| Compound | Symmetry | Functional | Result |
|---|---|---|---|
| Sc3CuAl3Ge2 | P-62m | r2SCAN | absorptive part of the interband relative permittivity at 0.5 eV 27; absorptive part of the interband relative permittivity at 0.75 eV 18; absorptive part of the interband relative permittivity at 1 eV 23; absorptive part of the interband relative permittivity at 1.25 eV 29; absorptive part of the interband relative permittivity at 1.5 eV 29; absorptive part of the interband relative permittivity at 2 eV 25 |
| TiBa2Se2S2 | I4/mmm | r2SCAN+rVV10 | ratio of bulk to shear moduli (K/G) 1.95; vl 4.53 km/s; shear wave velocity 2.50 km/s; average sound velocity 2.79 km/s; TD 278 K; theoretical minimum κL 0.60 W m⁻¹ K⁻¹ |
| GaInZn2Cl6 | C2/c | r2SCAN+rVV10 | number of electrons in occupied 3d states per Zn atom 10; barycentre of the filled part of the Zn 3d band referenced to the valence band edge Ev -5.77 eV; number of electrons in occupied 5s states per In atom 1.9; barycentre of the filled part of the In 5s band referenced to the valence band edge Ev -1.57 eV; number of electrons in occupied 5p states per In atom 0.7; number of electrons in occupied 4s states per Ga atom 1.9 |
| Sn2Au6Ag | C2/m | r2SCAN | Fermi-level density of states g(EF) in the presence of SOC 0.33 per eV per atom |